Simulation summary

Formula, Symmetry, Theory, Mixing energy relative to Ca₃SiO and Ca₃SnO in the Imma structure [meV per atom]
cubic SnCa₆SiO₂, Fm-3m, hybrid DFT (HSE06), 7.181